Compound, Symmetry, Theory, Result
orthorhombic Ru₂LaB₆, "Immm, no. 71", r²SCAN, average Bader volume per La atom 17.8 Å³; average Bader volume per Ru atom 13.6 Å³; average Bader volume per B atom 8.0 Å³
orthorhombic NiAg₂CaF₆, "Pmmn, no. 59", r2SCAN+U, average Bader volume per Ag atom 21.0 Å³; average Bader volume per Ca atom 11.6 Å³; average Bader volume per Ni atom 8.4 Å³; average Bader volume per F atom 14.0 Å³